First-principles data

[r2SCAN+rVV10] Sn4AgSe8 (R-3m), (01-15) surface plane: γ_surf = 0.41 J/m^2
[Boltzmann equation in r2SCAN+U] rutile-type FeF2: proportion of κ_lat due to intermode phonon tunnelling at room temperature (Boltzmann transport, r²SCAN+U) = 3.08 %, average phonon linewidth-to-frequency ratio at room temperature from the Boltzmann transport equation with r2SCAN+U = 2.57 %
[r²SCAN] Ni2Fe3 (R-3m): largest atomic magnetic moment = 3.00 Bohr magnetons, magnetization = 2.08 T, absolute spin polarisation at the Fermi level = 71 %, energy by which FM order is favored over the best competing order = 103 meV per magnetic atom; vs experiment: Fe0.6Ni0.4 (alloy, Fm-3m): ordered moment = 2.44 μB (polycrystal, for Fe, 298 K, disordered, neutron scattering); Fe0.6Ni0.4 (alloy, L1_0, P4/mmm): saturation magnetisation = 1.847 T (film)
[r²SCAN] Rh2YSi (Fm-3m): volume = 16.1 Å³/atom